Calculated properties

Task: estimate the r2SCAN meta-GGA result for SrZn5 intermetallic (P6/mmm).
Answer: volumetric mass density 6.308 g cm⁻³, average nearest-neighbor distance ⟨d_NN⟩ 2.717 angstrom, a 5.480 angstrom, c-axis lattice parameter 4.196 angstrom and average distance from the Zn site to the atoms in its nearest-neighbour shell 2.665 angstrom
Experimentally, it has a = 5.549, c = 4.283 Å (D2d).

Q: What does PET-OMAD-S (machine-learned potential) give for the calcium cadmium zinc telluride Ca2CdZnTe4 (I-4)?
A: The ΔH_f is -0.83 eV atom⁻¹.

Task: estimate the HSE06 hybrid DFT result for ZrTiGe2O8 (Immm).
Answer: a 5.941 angstrom, cell length b 6.428 angstrom, c-axis lattice parameter 6.558 angstrom, volumetric mass density 5.469 g cm⁻³, average nearest-neighbor distance ⟨d_NN⟩ 1.921 angstrom and minimum first-shell distance around O 1.903 angstrom

Q: What does r2SCAN meta-GGA give for the cesium strontium tin telluride Cs2SrSnTe4 (I-42m) (on the lattice of Rb2SrSnTe4) (remark: without LO-TO splitting)?
A: The highest phonon wavenumber at q = 0 (without LO–TO splitting) is 181 cm-1.

Q: What does PET-OMat-S+D3(BJ) (machine-learned potential) give for the rubidium potassium phosphide RbK5P2 (P3m1) (-0.75% biaxial strain in the (0001) plane)?
A: The frequency of the lowest Γ-point optical mode (negative values denote imaginary frequencies) is 53.38 cm-1.

Task: estimate the GGA-PBEsol result for Sm2SbO2 (I4/mmm) (remark: without LO-TO splitting).
Answer: highest phonon wavenumber at q = 0 (without LO–TO splitting) 474 cm-1

Q: What does SCAN+rVV10 give for the cadmium selenide CdSe (R3m)?
A: The calculated bandgap is 0.97 eV.
In experiments on CdSe (phase not stated), the band gap is 1.7 eV (bulk macrocrystals).

Task: estimate the DFT-LDA result for MoPt3 intermetallic (Pm-3m) (remark: doubtful).
Answer: average volume per atom 14.7 Å^3/atom

Task: estimate the sX-LDA result for HfPdAgAl intermetallic (F-43m).
Answer: average volume per atom 16.2 Å^3/atom

Task: estimate the GGA-PBEsol result for Hf2ZrCN2 (Fmmm).
Answer: electronic density of states near the Fermi level (within about 0.4 eV) 0.231 states/eV per atom

Q: What does HSE06 hybrid DFT give for WC-type RuB (+1.2% biaxial strain in the (11-20) plane)?
A: The frequency of the lowest Γ-point optical mode (negative values denote imaginary frequencies) is 520.8 cm-1.

Task: estimate the HSE06 hybrid DFT result for LuH2S2Cl (P21/m).
Answer: calculated bandgap 3.39 eV

Task: estimate the HSE03 result for Hg2GaAl intermetallic (C2/m).
Answer: θ_D from the mean sound velocity 139.6 K

Task: estimate the GGA-PBEsol result for the scandium ruthenium cobalt carbide ScRuCo2C (P4/mmm) (-2% biaxial strain in the (001) plane) (remark: without LO-TO splitting).
Answer: highest phonon wavenumber at q = 0 (without LO–TO splitting) 656 cm-1

Task: estimate the HSE06 hybrid DFT result for Cs2SnCl2I2 (I4/mmm) (-0.8% biaxial strain in the (100) plane) (remark: without LO-TO splitting).
Answer: highest phonon wavenumber at q = 0 (without LO–TO splitting) 112 cm-1

Q: What does HSE06 hybrid DFT give for Hf2NbZn intermetallic (P4/mmm)?
A: The frequency of the lowest Γ-point optical mode (negative values denote imaginary frequencies) is 97.18 cm-1.